Relaxed structures from a DFT study of interstitial N at the Si core of the Frank partial of vacancy type in SiC (P63mc)

They can include metastable forms and reference structures, such as a clean host or a free molecule. Learned potentials proposed many of the starting structures, and made any amorphous part.

The defect in the perfect supercell (C384NSi384, charge -1), relaxed in r2SCAN:
769
Lattice="15.992 -20.1532 0 15.992 20.1532 0 0 0 12.3107" pbc="T T T"
C 8.885 -10.702 -0.001
Si 10.662 -10.078 -0.001
C 10.664 -8.19 0
C 21.323 -8.19 -0.001
Si 7.112 -7.561 0.001
Si 12.441 -7.559 -0.001
Si 23.1 -7.558 0
C 7.119 -5.668 0.002
C 12.444 -5.665 0
C 17.77 -5.665 -0.001
C 23.099 -5.663 0
Si 5.342 -5.045 0.007
Si 10.667 -5.041 0.001
Si 15.995 -5.041 -0.001
Si 21.323 -5.04 -0.001
Si 26.654 -5.034 0.002
C 5.352 -3.158 0.004
C 10.67 -3.152 0.001
C 15.994 -3.152 0
C 21.32 -3.152 -0.001
C 26.648 -3.146 0
Si 3.572 -2.529 0.018
Si 8.893 -2.521 0.002
Si 14.218 -2.521 0
Si 19.544 -2.521 -0.001
Si 24.872 -2.517 -0.001
C 8.898 -0.626 0
C 14.218 -0.625 0.001
C 19.54 -0.626 -0.001
Si 10.669 -0.001 0.001
Si 15.992 -0.001 0
Si 21.316 -0.001 -0.001
C 10.667 1.888 0
C 15.992 1.888 0
Si 7.115 2.519 -0.001
Si 12.441 2.52 0
Si 17.768 2.519 -0.001
C 7.112 4.415 -0.001
C 12.441 4.414 0
C 17.768 4.414 -0.001
Si 10.663 5.039 0
Si 15.992 5.039 0
C 10.663 6.927 0
C 15.992 6.927 0.001
C 21.321 6.925 -0.001
Si 8.885 7.558 -0.001
Si 14.215 7.56 0.001
Si 19.545 7.557 0
C 8.886 9.453 -0.001
C 14.216 9.453 0.002
C 19.547 9.45 0.002
Si 10.662 10.079 0.001
Si 15.993 10.079 0.003
Si 21.325 10.072 -0.001
C 10.662 11.966 0.002
C 15.994 11.965 0.006
C 21.329 11.956 -0.001
Si 12.44 12.603 0.004
Si 17.771 12.597 0.005
C 12.438 14.495 0.005
C 17.776 14.486 0.009
Si 16.002 15.139 0.018
C 16.02 17.037 0.043
Si 14.223 17.678 0.006
N 15.987 19.675 1.341
Si 15.102 -17.651 1.526
C 15.099 -15.744 1.531
Si 13.326 -15.121 1.532
Si 18.656 -15.124 1.535
C 13.325 -13.228 1.534
C 18.658 -13.231 1.535
Si 11.55 -12.598 1.535
Si 16.88 -12.601 1.534
C 11.551 -10.702 1.537
C 16.881 -10.704 1.536
C 22.212 -10.702 1.537
Si 7.997 -10.08 1.539
Si 13.328 -10.08 1.537
Si 18.658 -10.081 1.536
C 8.001 -8.193 1.54
C 13.329 -8.19 1.538
C 18.658 -8.191 1.537
C 23.989 -8.189 1.539
Si 9.777 -7.56 1.54
Si 15.106 -7.56 1.538
Si 20.435 -7.56 1.538
Si 25.766 -7.555 1.54
C 9.781 -5.666 1.54
C 15.107 -5.665 1.538
C 20.434 -5.665 1.538
C 25.764 -5.661 1.54
Si 8.005 -5.043 1.542
Si 13.331 -5.041 1.539
Si 18.658 -5.041 1.538
Si 23.988 -5.038 1.539
C 8.011 -3.155 1.543
C 13.332 -3.152 1.539
C 18.657 -3.152 1.538
C 23.984 -3.15 1.538
C 29.32 -3.134 1.539
Si 6.234 -2.524 1.546
Si 11.556 -2.521 1.54
Si 16.881 -2.521 1.538
Si 22.209 -2.52 1.538
Si 27.541 -2.51 1.539
C 6.245 -0.628 1.543
C 11.557 -0.625 1.54
C 16.879 -0.626 1.539
C 22.201 -0.625 1.538
C 27.515 -0.62 1.537
Si 8.011 -0.003 1.541
Si 13.33 -0.001 1.539
Si 18.654 -0.001 1.538
Si 23.978 -0.001 1.537
Si 29.307 -0.009 1.539
C 2.68 1.891 1.526
C 8.005 1.888 1.539
C 13.329 1.888 1.539
C 18.655 1.888 1.538
C 23.981 1.888 1.535
C 29.311 1.887 1.53
Si 4.452 2.522 1.534
Si 9.778 2.519 1.539
Si 15.104 2.52 1.539
Si 20.431 2.519 1.537
Si 25.761 2.517 1.534
C 4.449 4.417 1.536
C 9.777 4.415 1.539
C 15.104 4.414 1.539
C 20.432 4.414 1.537
C 25.761 4.414 1.534
Si 7.999 5.038 1.538
Si 13.328 5.039 1.539
Si 18.656 5.038 1.538
Si 23.986 5.036 1.536
C 7.998 6.927 1.538
C 13.327 6.927 1.54
C 18.656 6.926 1.539
C 23.987 6.925 1.537
Si 6.219 7.556 1.537
Si 11.55 7.559 1.539
Si 16.88 7.559 1.54
Si 22.211 7.556 1.538
C 22.212 9.449 1.54
C 11.551 9.453 1.54
C 16.881 9.452 1.542
Si 7.997 10.076 1.538
Si 13.328 10.08 1.541
Si 18.659 10.075 1.542
C 13.328 11.967 1.542
C 18.663 11.96 1.543
Si 15.106 12.602 1.543
Si 20.448 12.58 1.543
C 15.106 14.494 1.547
C 20.465 14.458 1.545
Si 13.332 15.131 1.541
Si 18.693 15.076 1.549
C 2.744 -3.232 1.556
Si 2.822 0.005 1.577
Si 16.978 17.574 1.625
C 1.292 -0.822 1.896
C 15.999 -18.283 3.062
Si 17.766 -17.659 3.069
C 17.77 -15.75 3.071
Si 15.992 -15.127 3.068
C 10.66 -13.228 3.074
C 15.992 -13.232 3.072
C 21.324 -13.228 3.076
Si 14.216 -12.601 3.073
Si 19.545 -12.601 3.074
C 8.886 -10.703 3.078
C 14.216 -10.703 3.075
C 19.547 -10.704 3.075
Si 10.663 -10.08 3.076
Si 15.993 -10.081 3.075
Si 21.323 -10.08 3.076
C 10.665 -8.191 3.078
C 15.994 -8.191 3.076
C 21.323 -8.191 3.077
Si 7.113 -7.562 3.081
Si 12.441 -7.56 3.077
Si 17.77 -7.561 3.076
Si 23.1 -7.558 3.077
C 7.122 -5.671 3.083
C 12.444 -5.665 3.078
C 17.77 -5.665 3.077
C 23.099 -5.664 3.077
Si 5.345 -5.048 3.083
Si 10.667 -5.041 3.079
Si 15.994 -5.041 3.077
Si 21.323 -5.041 3.077
Si 26.655 -5.035 3.079
C 5.361 -3.163 3.09
C 10.671 -3.153 3.08
C 15.994 -3.152 3.077
C 21.32 -3.152 3.076
C 26.649 -3.149 3.078
Si 3.584 -2.531 3.089
Si 8.894 -2.522 3.082
Si 14.218 -2.521 3.078
Si 19.544 -2.521 3.077
Si 24.874 -2.518 3.077
C 3.655 -0.637 3.127
C 8.898 -0.626 3.083
C 14.217 -0.625 3.078
C 19.54 -0.626 3.076
C 24.861 -0.624 3.077
C 30.139 -0.632 3.134
Si 5.384 -0.006 3.105
Si 10.669 -0.001 3.08
Si 15.992 -0.001 3.077
Si 21.316 -0.001 3.076
Si 26.641 -0.003 3.077
C 5.345 1.888 3.078
C 10.667 1.888 3.079
C 15.992 1.888 3.077
C 21.317 1.888 3.075
C 26.645 1.888 3.073
Si 7.115 2.52 3.079
Si 12.441 2.52 3.078
Si 17.767 2.519 3.077
Si 23.095 2.519 3.074
Si 28.429 2.513 3.071
C 7.113 4.415 3.077
C 12.441 4.414 3.078
C 17.768 4.414 3.077
C 23.096 4.414 3.074
C 28.426 4.412 3.071
Si 5.332 5.035 3.077
Si 10.663 5.038 3.078
Si 15.992 5.039 3.078
Si 21.321 5.037 3.076
Si 26.652 5.035 3.072
C 10.662 6.927 3.078
C 15.992 6.927 3.079
C 21.321 6.925 3.077
Si 8.885 7.558 3.077
Si 14.215 7.559 3.079
Si 19.545 7.557 3.079
Si 24.877 7.556 3.076
C 19.547 9.45 3.081
C 8.885 9.452 3.077
C 14.215 9.452 3.079
Si 10.662 10.078 3.078
Si 15.992 10.078 3.08
Si 21.325 10.071 3.081
C 10.662 11.966 3.079
C 15.992 11.963 3.083
C 21.33 11.955 3.085
Si 12.441 12.602 3.08
Si 17.771 12.593 3.085
C 12.44 14.495 3.08
C 17.774 14.479 3.086
Si 15.989 15.11 3.095
C 15.984 16.978 3.109
Si 14.215 17.648 3.086
Si 15.974 20.11 3.053
Si 15.106 -17.653 4.599
C 15.101 -15.748 4.606
Si 13.326 -15.122 4.608
Si 18.655 -15.126 4.609
C 13.327 -13.229 4.611
C 18.658 -13.232 4.612
Si 11.551 -12.598 4.613
Si 16.881 -12.601 4.61
C 11.551 -10.702 4.615
C 16.882 -10.704 4.613
C 22.212 -10.703 4.615
Si 7.997 -10.079 4.617
Si 13.328 -10.08 4.614
Si 18.658 -10.081 4.614
C 8.001 -8.192 4.62
C 13.329 -8.19 4.615
C 18.658 -8.191 4.615
C 23.988 -8.19 4.616
Si 9.777 -7.56 4.617
Si 15.106 -7.56 4.615
Si 20.435 -7.56 4.615
Si 25.766 -7.556 4.617
C 9.781 -5.666 4.619
C 15.107 -5.665 4.616
C 20.434 -5.665 4.615
C 25.764 -5.663 4.617
Si 8.005 -5.042 4.621
Si 13.331 -5.041 4.617
Si 18.658 -5.041 4.615
Si 23.988 -5.039 4.616
C 8.012 -3.154 4.624
C 13.332 -3.152 4.617
C 18.656 -3.152 4.615
C 23.983 -3.151 4.615
C 29.313 -3.156 4.626
C 2.67 -3.149 4.624
Si 6.236 -2.523 4.626
Si 11.556 -2.521 4.619
Si 16.881 -2.521 4.616
Si 22.208 -2.52 4.615
Si 27.539 -2.518 4.62
C 6.259 -0.628 4.641
C 11.557 -0.625 4.619
C 16.878 -0.626 4.616
C 22.2 -0.625 4.614
C 27.508 -0.624 4.627
Si 2.651 -0.02 4.615
Si 8.018 -0.002 4.629
Si 13.331 -0.001 4.618
Si 18.653 -0.001 4.615
Si 23.977 -0.001 4.614
Si 29.288 -0.007 4.635
C 2.667 1.877 4.611
C 8.005 1.888 4.619
C 13.33 1.888 4.617
C 18.654 1.888 4.615
C 23.98 1.889 4.612
C 29.309 1.888 4.615
Si 4.441 2.509 4.613
Si 9.778 2.52 4.618
Si 15.105 2.52 4.617
Si 20.43 2.519 4.614
Si 25.759 2.519 4.61
C 4.443 4.409 4.614
C 9.777 4.415 4.617
C 15.104 4.414 4.617
C 20.431 4.414 4.614
C 25.76 4.415 4.611
Si 7.998 5.037 4.617
Si 13.328 5.039 4.617
Si 18.656 5.038 4.616
Si 23.985 5.037 4.613
C 7.997 6.926 4.616
C 13.327 6.927 4.617
C 18.656 6.926 4.617
C 23.986 6.926 4.615
Si 6.219 7.555 4.615
Si 11.55 7.558 4.617
Si 16.88 7.559 4.618
Si 22.211 7.556 4.617
C 22.213 9.449 4.62
C 11.55 9.452 4.617
C 16.881 9.452 4.62
Si 7.997 10.075 4.616
Si 13.326 10.078 4.618
Si 18.658 10.076 4.62
C 13.325 11.964 4.62
C 18.66 11.961 4.623
Si 15.103 12.595 4.625
Si 20.436 12.595 4.62
C 15.101 14.481 4.632
C 20.439 14.488 4.621
Si 13.326 15.117 4.624
Si 18.659 15.118 4.621
Si 16.875 17.648 4.634
C 0.862 -0.624 4.681
Si 17.764 -17.645 6.147
C 17.767 -15.745 6.15
Si 15.989 -15.122 6.144
C 15.992 -13.229 6.149
Si 14.216 -12.598 6.149
C 26.64 1.892 6.15
Si 23.092 2.52 6.15
Si 28.422 2.522 6.145
C 28.423 4.418 6.147
Si 26.649 5.039 6.149
C 15.984 -18.265 6.153
C 10.659 -13.225 6.151
C 21.323 -13.23 6.153
Si 19.545 -12.601 6.151
C 8.885 -10.702 6.156
C 14.216 -10.702 6.152
C 19.547 -10.704 6.152
Si 10.663 -10.078 6.154
Si 15.993 -10.08 6.151
Si 21.323 -10.08 6.154
C 10.665 -8.19 6.156
C 15.994 -8.19 6.153
C 21.323 -8.191 6.154
Si 7.11 -7.558 6.157
Si 12.441 -7.559 6.154
Si 17.771 -7.56 6.154
Si 23.1 -7.559 6.155
C 7.112 -5.664 6.158
C 12.444 -5.664 6.156
C 17.771 -5.665 6.154
C 23.098 -5.665 6.155
Si 5.333 -5.038 6.159
Si 10.667 -5.041 6.157
Si 15.995 -5.041 6.154
Si 21.322 -5.041 6.154
Si 26.652 -5.038 6.158
C 5.337 -3.151 6.162
C 10.671 -3.152 6.159
C 15.995 -3.152 6.155
C 21.318 -3.152 6.153
C 26.645 -3.152 6.157
Si 3.554 -2.517 6.162
Si 8.895 -2.521 6.161
Si 14.219 -2.52 6.156
Si 19.544 -2.521 6.154
Si 24.87 -2.519 6.155
C 3.557 -0.625 6.166
C 8.902 -0.626 6.165
C 14.219 -0.625 6.156
C 19.538 -0.626 6.153
C 24.855 -0.624 6.155
C 30.189 -0.624 6.168
Si 5.334 -0.006 6.161
Si 10.672 -0.001 6.16
Si 15.993 -0.001 6.155
Si 21.312 -0.001 6.151
Si 26.631 0 6.154
Si 31.973 -0.005 6.179
C 5.334 1.885 6.155
C 10.667 1.888 6.157
C 15.992 1.888 6.155
C 21.315 1.888 6.152
Si 7.109 2.516 6.155
Si 12.441 2.52 6.156
Si 17.768 2.519 6.154
C 7.109 4.412 6.155
C 12.441 4.415 6.156
C 17.768 4.414 6.155
C 23.094 4.415 6.151
Si 5.329 5.032 6.153
Si 10.663 5.038 6.156
Si 15.992 5.039 6.156
Si 21.319 5.038 6.153
C 10.662 6.927 6.156
C 15.992 6.927 6.157
C 21.32 6.926 6.155
Si 8.885 7.557 6.155
Si 14.215 7.559 6.156
Si 19.545 7.558 6.156
Si 24.875 7.557 6.153
C 8.885 9.451 6.155
C 14.215 9.453 6.157
C 19.546 9.451 6.159
Si 10.662 10.077 6.156
Si 15.993 10.078 6.159
Si 21.323 10.076 6.157
C 10.661 11.964 6.157
C 15.993 11.963 6.163
C 21.325 11.964 6.159
Si 12.438 12.597 6.159
Si 17.77 12.599 6.16
C 12.435 14.488 6.162
C 17.77 14.491 6.163
Si 15.99 15.118 6.167
C 15.989 17 6.176
Si 14.21 17.635 6.162
Si 15.093 -17.63 7.678
C 15.096 -15.733 7.684
Si 13.32 -15.111 7.684
Si 18.654 -15.121 7.689
C 13.325 -13.222 7.688
C 18.657 -13.229 7.69
Si 11.548 -12.594 7.69
Si 16.881 -12.596 7.687
C 11.55 -10.7 7.692
C 16.882 -10.701 7.69
C 22.211 -10.703 7.693
Si 7.996 -10.077 7.694
Si 13.328 -10.078 7.691
Si 18.658 -10.08 7.691
C 7.999 -8.189 7.695
C 13.329 -8.189 7.693
C 18.659 -8.191 7.692
C 23.987 -8.19 7.694
Si 9.775 -7.558 7.694
Si 15.106 -7.56 7.692
Si 20.435 -7.56 7.693
Si 25.765 -7.557 7.695
C 9.778 -5.663 7.695
C 15.107 -5.665 7.693
C 20.434 -5.665 7.693
C 25.762 -5.665 7.696
Si 8 -5.039 7.697
Si 13.331 -5.041 7.694
Si 18.659 -5.041 7.693
Si 23.986 -5.04 7.694
C 8.003 -3.151 7.698
C 13.333 -3.152 7.695
C 18.657 -3.152 7.693
C 23.98 -3.153 7.692
C 29.311 -3.15 7.701
C 2.666 -3.147 7.705
Si 6.222 -2.519 7.7
Si 11.557 -2.52 7.696
Si 16.881 -2.521 7.694
Si 22.205 -2.52 7.692
Si 27.534 -2.518 7.694
C 0.882 -0.622 7.718
C 6.225 -0.625 7.702
C 11.561 -0.625 7.697
C 16.879 -0.626 7.694
C 22.192 -0.626 7.689
C 27.519 -0.622 7.689
Si 2.661 -0.005 7.703
Si 8.001 -0.003 7.698
Si 13.333 -0.001 7.695
Si 18.654 -0.001 7.693
Si 23.964 0 7.686
Si 29.301 0.002 7.686
C 2.663 1.887 7.692
C 8 1.887 7.695
C 13.331 1.888 7.695
C 18.654 1.888 7.693
C 23.974 1.89 7.687
C 29.304 1.895 7.684
Si 4.439 2.514 7.693
Si 9.775 2.518 7.695
Si 15.105 2.52 7.694
Si 20.43 2.519 7.692
Si 25.751 2.524 7.684
C 4.441 4.411 7.692
C 9.775 4.414 7.695
C 15.104 4.414 7.695
C 20.431 4.414 7.692
C 25.756 4.419 7.686
Si 7.996 5.036 7.694
Si 13.328 5.039 7.695
Si 18.656 5.038 7.694
Si 23.982 5.039 7.689
C 7.997 6.925 7.694
C 13.327 6.927 7.695
C 18.656 6.926 7.695
C 23.985 6.928 7.692
Si 6.218 7.554 7.692
Si 11.55 7.559 7.695
Si 16.88 7.559 7.696
Si 22.209 7.558 7.693
C 11.55 9.453 7.695
C 16.881 9.453 7.698
C 22.211 9.452 7.695
Si 7.996 10.075 7.694
Si 13.327 10.079 7.697
Si 18.658 10.079 7.697
C 13.327 11.965 7.698
C 18.659 11.966 7.7
Si 15.104 12.6 7.702
Si 20.435 12.598 7.698
C 15.102 14.492 7.707
C 20.437 14.492 7.699
Si 13.324 15.117 7.701
Si 18.657 15.12 7.702
Si 16.875 17.638 7.711
C 15.978 -18.254 9.217
Si 17.761 -17.636 9.227
C 17.763 -15.738 9.229
Si 15.986 -15.106 9.219
C 10.656 -13.222 9.229
C 15.992 -13.219 9.224
C 21.323 -13.229 9.231
Si 14.213 -12.593 9.227
Si 19.545 -12.6 9.23
C 8.884 -10.7 9.232
C 14.216 -10.699 9.23
C 19.546 -10.703 9.23
Si 10.662 -10.077 9.231
Si 15.993 -10.079 9.23
Si 21.323 -10.08 9.231
C 10.664 -8.189 9.232
C 15.994 -8.19 9.231
C 21.323 -8.191 9.232
Si 7.11 -7.557 9.235
Si 12.441 -7.559 9.232
Si 17.771 -7.56 9.232
Si 23.1 -7.559 9.233
C 7.112 -5.663 9.236
C 12.443 -5.664 9.233
C 17.771 -5.665 9.232
C 23.098 -5.664 9.233
Si 5.333 -5.037 9.239
Si 10.667 -5.04 9.233
Si 15.995 -5.041 9.232
Si 21.322 -5.04 9.232
Si 26.652 -5.038 9.234
C 10.669 -3.152 9.234
C 15.995 -3.152 9.233
C 21.319 -3.152 9.232
C 26.644 -3.152 9.231
C 5.335 -3.149 9.24
Si 3.553 -2.515 9.245
Si 8.892 -2.52 9.235
Si 14.219 -2.52 9.234
Si 19.544 -2.521 9.232
Si 24.868 -2.519 9.229
C 3.55 -0.622 9.247
C 8.898 -0.626 9.233
C 14.219 -0.625 9.234
C 19.539 -0.626 9.232
C 24.84 -0.625 9.219
C 30.182 -0.615 9.22
Si 5.331 -0.004 9.24
Si 10.67 -0.001 9.233
Si 15.993 -0.001 9.233
Si 21.314 -0.001 9.231
Si 26.607 0.002 9.21
Si 31.968 0.007 9.228
C 5.333 1.886 9.233
C 10.667 1.888 9.233
C 15.992 1.888 9.233
C 21.316 1.888 9.231
C 26.631 1.894 9.219
Si 7.109 2.516 9.233
Si 12.441 2.52 9.233
Si 17.768 2.519 9.232
Si 23.093 2.52 9.229
Si 28.407 2.534 9.213
C 7.109 4.413 9.233
C 12.44 4.415 9.233
C 17.768 4.414 9.233
C 23.095 4.415 9.229
C 28.416 4.427 9.219
Si 5.329 5.034 9.231
Si 10.663 5.038 9.233
Si 15.992 5.039 9.233
Si 21.32 5.038 9.231
Si 26.644 5.043 9.225
C 10.662 6.927 9.233
C 15.992 6.927 9.234
C 21.32 6.926 9.232
Si 8.885 7.557 9.232
Si 14.216 7.56 9.234
Si 19.545 7.558 9.234
Si 24.874 7.559 9.23
C 8.885 9.452 9.233
C 14.216 9.454 9.236
C 19.546 9.452 9.235
Si 10.662 10.078 9.234
Si 15.993 10.081 9.237
Si 21.323 10.077 9.234
C 10.661 11.965 9.235
C 15.993 11.968 9.24
C 21.325 11.965 9.236
Si 12.439 12.599 9.237
Si 17.77 12.602 9.239
C 12.436 14.491 9.239
C 17.77 14.495 9.242
Si 15.991 15.126 9.247
Si 14.207 17.64 9.241
C 15.989 17.012 9.255
Si 15.073 -17.589 10.729
C 15.087 -15.708 10.749
C 27.463 -0.621 10.734
Si 29.212 0.019 10.706
C 29.287 1.911 10.74
Si 13.313 -15.104 10.76
Si 18.653 -15.121 10.769
C 13.32 -13.218 10.766
C 18.657 -13.229 10.768
Si 11.546 -12.592 10.768
Si 16.88 -12.598 10.767
C 11.549 -10.698 10.77
C 16.881 -10.702 10.769
C 22.212 -10.702 10.77
Si 7.997 -10.078 10.771
Si 13.327 -10.078 10.77
Si 18.658 -10.08 10.77
C 8 -8.19 10.772
C 13.329 -8.189 10.771
C 18.659 -8.191 10.77
C 23.988 -8.189 10.772
Si 9.776 -7.559 10.772
Si 15.106 -7.56 10.77
Si 20.435 -7.56 10.771
Si 25.766 -7.556 10.774
C 9.78 -5.665 10.772
C 15.107 -5.665 10.771
C 20.434 -5.665 10.771
C 25.763 -5.662 10.774
Si 8.003 -5.041 10.774
Si 13.331 -5.041 10.772
Si 18.659 -5.041 10.771
Si 23.988 -5.039 10.772
C 8.008 -3.153 10.773
C 13.332 -3.152 10.772
C 18.657 -3.152 10.771
C 23.982 -3.15 10.771
C 2.669 -3.14 10.785
C 29.316 -3.146 10.778
Si 6.231 -2.522 10.776
Si 11.556 -2.52 10.773
Si 16.881 -2.521 10.772
Si 22.207 -2.52 10.771
Si 27.534 -2.515 10.768
C 0.867 -0.606 10.783
C 6.245 -0.627 10.766
C 11.557 -0.625 10.773
C 16.879 -0.626 10.772
C 22.198 -0.625 10.77
Si 2.66 0.001 10.796
Si 8.011 -0.002 10.77
Si 13.331 -0.001 10.772
Si 18.654 -0.001 10.771
Si 23.974 -0.001 10.768
C 2.665 1.888 10.767
C 8.004 1.888 10.771
C 13.33 1.888 10.772
C 18.655 1.888 10.771
C 23.978 1.889 10.767
Si 4.442 2.515 10.772
Si 9.777 2.519 10.771
Si 15.105 2.52 10.772
Si 20.431 2.519 10.77
Si 25.756 2.52 10.765
C 4.442 4.412 10.771
C 9.776 4.414 10.771
C 15.104 4.414 10.772
C 20.432 4.414 10.77
C 25.759 4.416 10.766
Si 7.997 5.037 10.771
Si 13.328 5.039 10.772
Si 18.656 5.038 10.771
Si 23.985 5.038 10.768
C 7.997 6.926 10.771
C 13.327 6.927 10.773
C 18.656 6.926 10.772
C 23.986 6.926 10.77
Si 6.219 7.556 10.77
Si 11.551 7.559 10.772
Si 16.88 7.559 10.773
Si 22.21 7.557 10.771
C 22.212 9.449 10.771
C 11.551 9.454 10.773
C 16.881 9.453 10.775
Si 7.997 10.076 10.771
Si 13.328 10.081 10.774
Si 18.658 10.078 10.774
C 13.329 11.969 10.776
C 18.66 11.964 10.776
Si 15.106 12.606 10.781
Si 20.436 12.597 10.776
C 15.107 14.502 10.788
C 20.438 14.491 10.778
Si 13.327 15.125 10.778
Si 18.658 15.122 10.783
Si 16.877 17.651 10.804
Si 31.754 0.097 12.128
C 15.957 -18.202 12.244
C 30.023 -0.596 12.201
Si 17.758 -17.645 12.297
C 17.765 -15.743 12.306
Si 15.985 -15.121 12.302
C 10.659 -13.226 12.307
C 15.99 -13.227 12.305
C 21.324 -13.227 12.308
Si 14.214 -12.597 12.306
Si 19.545 -12.6 12.308
C 14.216 -10.701 12.308
C 19.547 -10.703 12.308
Si 15.993 -10.08 12.308
Si 21.323 -10.079 12.309
C 15.994 -8.19 12.309
Si 17.77 -7.56 12.309
C 3.609 -0.629 12.3
C 24.857 -0.623 12.307
Si 5.364 -0.004 12.303
Si 26.634 -0.001 12.305
C 5.344 1.888 12.308
C 21.317 1.888 12.309
C 26.643 1.89 12.303
Si 23.095 2.519 12.308
Si 28.424 2.518 12.3
C 23.096 4.414 12.308
C 28.425 4.417 12.302
Si 5.332 5.036 12.308
Si 21.321 5.037 12.309
Si 26.651 5.037 12.306
Si 24.875 7.557 12.309
